Formula & Symmetry & Theory & Product of resistivity and electron mean free path along the least favourable axis [×10⁻¹⁶ Ω m²] \\
\hline
ZnAg$_6$Sb & P4/mmm, no. 123 & r2SCAN & 11.7 \\